First-principles data

r²SCAN+U run on Ti2VO6 (No. 58) finished: averaged Ti self-IFC = 312 N/m, averaged V self-IFC = 349 N/m, averaged O self-IFC = 217 N/m
r²SCAN+U run on Sr2FeGaO5 (Cmc21) finished: averaged Sr self-IFC = 135 N/m, averaged Fe self-IFC = 229 N/m, averaged Ga self-IFC = 354 N/m, averaged O self-IFC = 172 N/m
r2SCAN run on Cs2HfGe3O9 (No. 176) finished: averaged Cs self-IFC = 35 N/m, averaged Hf self-IFC = 373 N/m, averaged Ge self-IFC = 596 N/m, averaged O self-IFC = 262 N/m
r2SCAN run on BaBiO(AsO4) (P-1) finished: averaged Ba self-IFC = 101 N/m, averaged Bi self-IFC = 225 N/m, averaged As self-IFC = 771 N/m, averaged O self-IFC = 214 N/m
r²SCAN+rVV10 run on BaB2S4 (No. 167) finished: averaged Ba self-IFC = 60 N/m, averaged B self-IFC = 322 N/m, averaged S self-IFC = 203 N/m
r2SCAN run on BeCdGe2P4 (No. 82) finished: averaged Be self-IFC = 113 N/m, averaged Cd self-IFC = 125 N/m, averaged Ge self-IFC = 211 N/m, averaged P self-IFC = 190 N/m
r2SCAN run on BaCaGa4O8 (No. 44) finished: averaged Ba self-IFC = 79 N/m, averaged Ca self-IFC = 114 N/m, averaged Ga self-IFC = 387 N/m, averaged O self-IFC = 231 N/m
r²SCAN+rVV10 run on SrSn2As2 (No. 166) finished: averaged Sr self-IFC = 70 N/m, averaged Sn self-IFC = 78 N/m, averaged As self-IFC = 97 N/m
r2SCAN run on Ag2GeTeO6 (P-31c) finished: averaged Ag self-IFC = 50 N/m, averaged Ge self-IFC = 415 N/m, averaged Te self-IFC = 694 N/m, averaged O self-IFC = 231 N/m
r²SCAN+U run on InWO4 (No. 65) finished: averaged In self-IFC = 270 N/m, averaged W self-IFC = 507 N/m, averaged O self-IFC = 233 N/m
r2SCAN run on TiFeSb (No. 216) finished: averaged Ti self-IFC = 106 N/m, averaged Fe self-IFC = 166 N/m, averaged Sb self-IFC = 167 N/m
r2SCAN run on MgNb4O10 (No. 1) finished: averaged Mg self-IFC = 190 N/m, averaged Nb self-IFC = 450 N/m, averaged O self-IFC = 214 N/m